Ni₂Ce₃Ge₂N₃ in No. 139 by r²SCAN -> density 7.70 g/cm³, energy above competing phases 13 meV/atom, cohesive energy 5.45 eV/atom, states at Fermi level 0.76 per eV per atom
AgF₃ in No. 182, no spin by r²SCAN -> density 5.01 g/cm³, states at Fermi level 0.163 per eV per atom
VIr3Ge4 in Pm by r²SCAN -> density 12.09 g/cm³, cohesive energy 5.49 eV/atom, states at Fermi level 0.39 per eV per atom
Ni₉Mg₂La in No. 166 by r²SCAN -> density 7.39 g/cm³, energy above competing phases 8 meV/atom, cohesive energy 4.30 eV/atom, states at Fermi level 0.67 per eV per atom [observed: density 7.11 g/cm³]
Fe2O3 in P3121 by r²SCAN+U -> density 3.65 g/cm³, energy above competing phases 162 meV/atom [observed: Fe2O3 (hematite, R-3c): density 5.12 g/cm³]
GaGdLi in No. 189 by r²SCAN -> density 5.92 g/cm³, energy above competing phases 50 meV/atom, cohesive energy 3.23 eV/atom, states at Fermi level 0.58 per eV per atom
BaS·2H₂O in No. 99 by r²SCAN+rVV10 -> density 3.44 g/cm³, energy above competing phases -20 meV/atom, cohesive energy 3.98 eV/atom
MnNiF₄ in No. 109 by r²SCAN -> density 4.38 g/cm³, cohesive energy 4.47 eV/atom